First-principles data

With rev-vdW-DF2//r2SCAN+rVV10, we obtain for the reaction O-[C6H15Si]* + Ru(EtCp)2 → O-Ru(EtCp)* + [C6H15Si]EtCp (Ru(EtCp)2 = bis(ethylcyclopentadienyl)ruthenium) at a full inhibitor layer of (tert-butyl)(dimethylamino)dimethylsilane (bound by SiMe2(tBu)(NMe2) + H* → SiC6H15* + C2H7N; 0.7 per nm²) on methylated amorphous SiO2 as a model for SiOCH, with 2.8 Si–CH3 nm⁻² and 1.4 OH nm⁻² (1.45 nm² of surface per supercell) (remark: not checked against measurements; a structure isn't fully relaxed; from a constrained structure, not a true saddle; one patch of a glass that a learned potential made; the slab may have a lower form) a transition-state energy (relative to the separated reactants) of 2.75 eV and an activation barrier (from the adsorbed state) of 3.51 eV.
With DFT (r2SCAN), we obtain for monoclinic (P21/c) Hf0.5Zr0.5O2 where Al and Sc occupy 6.25% and 6.25% of the cation sites and compensating vacancies occupy 3.12% of the O sites (cell and ions relaxed to zero stress, single Hf14Zr14Al2Sc2O62 SQS cell) a mean static permittivity (at fixed strain) of 18.7, a lowest principal static permittivity (at fixed strain) of 15.9, a middle principal static permittivity (at fixed strain) of 19.4 and a highest principal static permittivity (at fixed strain) of 20.9.
Calculations on a Ti atom (bonded to 1 O at 1.78 Å and 5 N at 2.08 to 2.38 Å; bonded to the added O; 0.3 Å outside the electrode's outer plane) at interstitial O (2.0 Å into the amorphous SiO2 from the electrode's outer plane) in a stack of TiN(001)/a-SiO2/TiN(001) stack with 1.7 extra O atoms per nm² with r2SCAN ΔSCF (remark: atoms' shifts narrowly missed their lab check; one small model of the interface) yield a core-level Ti 2p binding-energy shift (relative to the same atom without the defect) of 0.79 eV.
Calculations on the reaction Al(CH2CHCH2)* → Al* + CH2CHCH2* on Al/Rh-terminated RhAl(110) with harmonic transition-state theory on optB88-vdW//rev-vdW-DF2 (remark: the same calculation in rev-vdW-DF2 missed its lab check on barriers) yield a log10 of the forward rate constant in s⁻¹ (200 °C) of 3.9, a log10 of the forward rate constant in s⁻¹ (300 °C) of 5.1, a log10 of the forward rate constant in s⁻¹ (400 °C) of 6.0 and a log10 of the backward rate constant in s⁻¹ (300 °C, per site at unit coverages) of 7.0.
Calculations on a Ga atom (bonded to 4 O; to 5 O without the defect; 2.26 Å from the defect) at an O vacancy (charge +2; the missing O was bonded to 1 In and 2 Ga; nearest metals In at 2.2 Å, Ga at 2.2 Å, Ga at 2.3 Å, In at 3.4 Å and Zn at 3.4 Å) in amorphous mixed oxide of indium, gallium and zinc in the atomic proportions 2:3:1 with HSE06 on r2SCAN geometries (remark: such values missed their lab check; a learned potential made the glass) yield a quadrupole coupling C_Q of ⁷¹Ga of 18.2 MHz.
With r2SCAN ΔSCF on r2SCAN+rVV10 geometries, we obtain for a surface Cu atom (bonded to 9 Cu, and to O of the adsorbate; 0.1 Å above the adsorbate-free surface's top heavy atom; one of 2 alike) beside intact adsorbed hexafluoroacetylacetone (enol) on bare Cu(111) (coverage 1.14 per nm²) (remark: its lab check passed, but had no case like this) a core-level Cu 2p3/2 binding energy (from the Fermi level, calibrated to one measured line) of 932.41 eV, a core-level Cu 2p3/2 binding-energy shift (relative to the substrate's own line) of -0.39 eV, an initial-state part of the Cu 2p3/2 shift (relative to the substrate's own line) of -0.36 eV and a final-state (screening) part of the Cu 2p3/2 shift (relative to the substrate's own line) of -0.03 eV.
Calculations on the gas-phase reaction RuCpI(CO)2 → RuCpI(CO) + CO with ωB97M(2)//PBE0-D3(BJ) (remark: this method missed its lab check) yield a bond dissociation enthalpy at 298 K of 171.0 kJ/mol.
Calculations on Mo replacing Al (Mo_Al) in ordered Sc0.125Al0.875N (Cm) (atomically ordered alloy, substitution at the 2a Wyckoff site, 4 neighbouring N atoms, average site–N distance 1.91 Å) with DFT (r2SCAN) (remark: the spin is unsure) yield a local moment on the Mo atom (charge +2, in its PAW sphere) of 0.81 μB, a local moment on the Mo atom (charge +1, in its PAW sphere) of 1.60 μB, a local moment on the Mo atom (charge 0, in its PAW sphere) of 2.16 μB, a local moment on the Mo atom (charge -1, in its PAW sphere) of 2.60 μB and a local moment on the Mo atom (charge -2, in its PAW sphere) of 1.83 μB.
With B2GP-PLYP-D3(BJ)//ωB97X-D3(BJ), we obtain for the gas-phase dissociative electron attachment e⁻ + AlH2(OH2) → AlH(OH2)⁻ (as loosely held pieces) + H (remark: not checked against measurements) a thermochemical threshold energy at 0 K of 2.11 eV.
Calculations on an In atom (neighbours O at 2.10, 2.11, 2.11, 2.14 and 2.21 Å; nearest metal Ga at 3.06 Å; 2.36 Å from the defect) at an O vacancy (charge +1; the missing O was bonded to 4 In; nearest metals In at 2.1 Å, In at 2.2 Å, In at 2.4 Å, In at 2.5 Å and Ga at 3.4 Å) in amorphous ternary oxide containing indium and gallium in a mole ratio of 2 to 1 with LAK on r2SCAN geometries (remark: a learned potential made the glass; it may ionize in a larger cell; this form is never the stable one in HSE06) yield a net s spin on the atom (in its PAW sphere) of 0.012 electrons, a net p spin on the atom (in its PAW sphere) of 0.003 electrons and a net d spin on the atom (in its PAW sphere) of 0.004 electrons.
With r2SCAN+rVV10, we obtain for an isolated TiO2(101) slab of 6 cation layers cleaved from bulk anatase (I41/amd) (pristine surface) (remark: not checked against measurements) a mean bond length of O bound to 2 cations (at the surface) of 1.83 Å, a mean Bader charge of O bound to 2 cations (at the surface) of -1.03 e, a mean bond length of O bound to 3 cations (at the surface) of 1.97 Å and a mean Bader charge of O bound to 3 cations (at the surface) of -1.21 e.
Calculations on cleavage of the TaHCl3–H bond in gas-phase TaH2Cl3 with r2SCAN-D4//ωB97X-D3(BJ) (remark: not checked against measurements) yield a bond dissociation energy at 0 K of 2.60 eV.
With DFT-PBEsol, we obtain for C replacing O (C_O) in magnesia (charge q = 0, 2S = 2) an on-site force constant of C (softest direction) of 12.7 eV/Å², an on-site force constant of C (intermediate direction) of 12.7 eV/Å² and an on-site force constant of C (stiffest direction) of 15.1 eV/Å².
With r2SCAN+rVV10, we obtain for the reaction PCl3 → PCl2(HO)* + Cl* (in which its P-Cl bond parts, with what it took from the surface in brackets) on amorphous Al2O3 with 7.2 OH/nm² (1.11 nm² of surface per supercell) (remark: not checked against measurements; a product has no bond to the surface, and might desorb; one patch of a glass that a learned potential made; the slab has a lower form) a reaction energy (from the separated reactants to the adsorbed products, with the surface annealed) of -1.32 eV.
Calculations on gaseous GaH3(OMe2) (name: (dimethyl ether)trihydridogallium) with CCSD(T)//ωB97X-D3(BJ) (remark: not checked against measurements; the ion is at best metastable) yield an anion vertical detachment energy (the anion is in loosely held pieces) of 1.08 eV.
With r2SCAN+rVV10, we obtain for atomic oxygen on Co(0001) precovered with a monolayer of H at fcc hollow sites (adsorbate loading of 1.19 per nm²) (remark: at best metastable, as a reacted form is lower in r2SCAN+rVV10; a bond of the surface opens) a shortest bond from adsorbate O to surface Co of 1.85 Å.
With transition-state theory on rev-vdW-DF2//r2SCAN+rVV10, we obtain for the reaction Mo(CO)6 → MoC6O6(NH2)* (in which the surface's Si-N bond parts, with what it took from the surface in brackets) at a full inhibitor layer of butanal (bound by butanal → C4H8O*; 0.9 per nm²) on amorphous Si3N4 with 4.3 NH2 and 4.3 NH per nm² (1.16 nm² cell, gas at 10 Pa) (remark: not checked against measurements; from a constrained structure, not a true saddle; its edge-sharing tetrahedra may be unusually reactive; one patch of a glass that a learned potential made; the product can fall back, so it assumes a further step that takes 1 s; the slab has a lower form; with estimated vibrations) a log10 of the net rate per site in s⁻¹, ignoring competing reactions (150 °C) of -11.8, a log10 of the net rate per site in s⁻¹, ignoring competing reactions (250 °C) of -10.2 and a log10 of the net rate per site in s⁻¹, ignoring competing reactions (350 °C) of -10.6.
With PBE0-D3(BJ)/SMD//B3LYP-D4 with 12 explicit outer waters, we obtain for the aqueous equilibrium [Au(H2O)2]⁺ + C2H8N2 ⇌ [Au(C2H9N2)(OH)]⁺ + H2O (ligand, in any protonation state: ethylenediamine) (remark: the same calculation in ωB97M-V/SMD missed its lab check; the method's mean absolute error on like measurements is 2.2 log units; a structure keeps a stray imaginary mode) a log10 of the binding constant at 25 °C of 15.8.
With r2SCAN-D4//ωB97X-D3(BJ), we obtain for the gas-phase dissociative ionization e⁻ + ZnEt2(SMe2) → ZnEt(SMe2) + C2H5⁺ + 2 e⁻ (remark: not checked against measurements) a thermochemical threshold energy at 0 K of 10.88 eV.
Calculations on a Cl atom (in BCl2; bonded to B; one of 2 alike) of reacted BCl3 (split into BCl2 (on Si) and Cl (on Si)) on clean (100) surface of silicon with p(2×2) ordering of buckled dimers (coverage = 0.85/nm2) with r2SCAN ΔSCF on r2SCAN+rVV10 geometries (remark: its lab check passed, but had no case like this; other products may be lower) yield a core-level Cl 2p3/2 binding energy (from the vacuum level of the adsorbate-free surface, calibrated to one measured line) of 205.02 eV.
With RPBE, we obtain for substitutional Cu at the Ni site of the Σ5 (310)[001] symmetric tilt grain boundary in CsCl-type NiAl (solute coverage of one atom per 0.78 nm²) (remark: not checked against measurements) a segregation energy from a substitutional site in bulk NiAl (negative if bound) (most stable site) of -0.25 eV.
With r2SCAN+rVV10, we obtain for polar o-ZrO2 with 6.25% of the cations replaced by La and 1.56% of the O sites left vacant as compensation (zero external stress, single Zr30La2O63 SQS cell, concerted ferroelectric switching via tetragonal geometry) (remark: this method missed its lab check; real films switch at far lower fields) an intrinsic coercive field from the path's steepest slope (forward) of 8.1 MV/cm and an intrinsic coercive field from the path's steepest slope (backward) of 3.7 MV/cm.
Calculations on Mg at an interstitial site (Mg_i) in gallium(III) phosphide (at the global minimum of its migration energy profile) with hybrid DFT (HSE06) (remark: not checked against measurements) yield a relaxation volume (charge +2, Fermi level at the valence band top) of 19.5 Å³ and a relaxation volume (charge +2, Fermi level at the conduction band bottom) of 13.1 Å³.
Calculations on the (221) twin boundary in monoclinic HfO2 with DFT (r2SCAN) yield a radius of the largest interstitial hole, to the nearest nucleus of 2.18 Å.
Calculations on substitutional Al on the Ti site 1.3 Å below the Si-terminated C49-TiSi2(021) surface (axes a < c < b, Al relaxes off the site) with RPBE on rescaled rev-vdW-DF2 geometries (remark: the same calculation in rev-vdW-DF2 missed its lab check on pure metals; the real surface would probably be partly covered by its own adatoms) yield a substitution energy (Al taken from solid Al, Ti returned to solid Ti) of 2.16 eV.
Calculations on the aqueous cleavage of the Al-N bond of Al(OH)2(H2O)-NHAl(OH)2(H2O) (a cluster model of AlN) by H2SO4 (3 further explicit waters, etchant at 1 mol/L, its parts already together, a path on which the metal first binds the new group) with ωB97M-V/SMD//B3LYP-D4 (remark: this method missed its lab check; the change with temperature is unreliable; the metal has fewer neighbors than in many solids, so may react far more easily than its film; the metal may hold too few waters; ωB97M-V's barriers on metals are below measured ones; forms with a further bridge, which can be much lower, were left out) yield a Gibbs energy barrier at 80 °C (largest rise from the reactants or any minimum reached first) of 89.4 kJ/mol, a log10 of the Eyring rate per bond in s⁻¹ (80 °C, 1 mol/L of preassociated etchant) of -0.4, a Gibbs energy barrier at 160 °C (largest rise from the reactants or any minimum reached first) of 87.9 kJ/mol and a log10 of the Eyring rate per bond in s⁻¹ (160 °C, 1 mol/L of preassociated etchant) of 2.4.
Calculations on an In atom (neighbours O at 2.10, 2.11, 2.15, 2.17 and 2.29 Å; nearest metal Zn at 3.02 Å; 2.97 Å from the defect) at interstitial H (charge +1; as a hydroxyl; nearest metals Ga at 2.5 Å, In at 2.8 Å, In at 2.9 Å, In at 3.0 Å and In at 3.0 Å) in a-InGaZnO4 at a low density of 4.75 g/cm³ with r2SCAN ΔSCF (remark: not checked against measurements; a learned potential made the glass; includes a lasting rearrangement of the glass; without the cell's charged background, about 0.2 eV higher per unit of positive charge) yield a core-level In 3d binding-energy shift (relative to its element's mean in the defect-free film) of 0.51 eV.
Calculations on an O atom (neighbours Ga at 1.87 Å (which has 4 O), In at 2.11 Å (5 O), In at 2.22 Å (6 O), In at 2.58 Å (4 O); 2.07 Å from the defect) at an O vacancy (charge 0; the missing O was bonded to 3 In and 1 Ga; nearest metals In at 1.3 Å, Ga at 2.0 Å, In at 2.4 Å, In at 2.5 Å and Zn at 3.1 Å) in amorphous mixed oxide of indium, gallium and zinc in the atomic proportions 1:2:1 with DFT (r2SCAN) (remark: such values missed their lab check; a learned potential made the glass) yield a quadrupole coupling C_Q of ¹⁷O of 4.51 MHz and a field-gradient asymmetry η of 0.38.
With DFT (r2SCAN), we obtain for migration of Ge atoms along the symmetric Σ7 [-111] tilt grain boundary on the (321) plane in fcc Al (remark: this method missed its lab check) a migration barrier of the pair of substitutional Ge and a vacancy on Al sites (along [-111]) of 0.58 eV, a migration barrier of the pair of substitutional Ge and a vacancy on Al sites (along [1-45]) of 0.58 eV, a migration barrier of the Ge interstitial or interstitialcy (along [-111]) of 0.88 eV and a migration barrier of the Ge interstitial or interstitialcy (along [1-45]) of 0.88 eV.
Calculations on CH3C(CH2)(O)C(CH2)CH2* + O* → CH3C(CH2)(O)C(CH)CH2* + OH* on Ru(10-11) with rev-vdW-DF2 (remark: not checked against measurements) yield a reaction energy (each species adsorbed separately) of 0.31 eV.
With harmonic transition-state theory on rev-vdW-DF2, we obtain for the dissociation of adsorbed CH3NH into adsorbed CH2NH and H on the Si/Ti-terminated Ti5Si3(0001) surface (remark: this method missed its lab check on barriers; the program warned about an electronic state) a log10 of the forward rate constant in s⁻¹ (200 °C) of 5.3, a log10 of the forward rate constant in s⁻¹ (300 °C) of 6.6, a log10 of the forward rate constant in s⁻¹ (400 °C) of 7.5 and a log10 of the backward rate constant in s⁻¹ (300 °C, per site at unit coverages) of -2.2.
With r2SCAN+rVV10, we obtain for an unsupported (001) nanosheet comprising 6 cationic layers of m-HfO2 (P21/c) (2×1 cell, bare, doped with 2 Gd for Hf and 1 O vacancy per 53 Å² cell, dopants in the middle layers) (remark: not checked against measurements; the doped film is only metastable; the k-mesh can miss a band edge; 4f levels left out) an ionisation energy (face with the higher vacuum level) of 7.42 eV, an ionisation energy (face with the lower vacuum level) of 6.89 eV, an electron affinity (face with the higher vacuum level) of 3.78 eV, an electron affinity (face with the lower vacuum level) of 3.25 eV and a calculated band gap (counting any surface states) of 3.64 eV.